Simulation summary

| crystal | system | functional | remark | E(parent bulk) − E(monoclinic P21/c bulk) [meV per cation] |
|---|---|---|---|---|
| a free-standing (011) film of 8 cation layers cut from polar orthorhombic (Pca21) ZrO2 | polar axis c, with 3 HCl taken up on each face per 38 Å² cell | r²SCAN on r²SCAN+rVV10 geometries | not checked against measurements | 50.0 |
| free-standing (001) slab of polar orthorhombic (Pca21) Hf0.5Zr0.5O2 with 6 cation layers | [001] polar axis, layer-by-layer Hf/Zr ordering, in-plane lattice vectors relaxed, as-cut reference areas, adsorbate-free, faces assigned by as-cut polarity | r²SCAN+rVV10 | not checked against measurements | 39.3 |
| a free-standing (001) film of 6 cation layers cut from tetragonal (P42/nmc) HfO2 | indexed on a 3.6 × 3.6 × 5.2 Å cell, with 3 H2O taken up on each face per 25 Å² cell | LDA on r²SCAN+rVV10 geometries | not checked against measurements | 114.6 |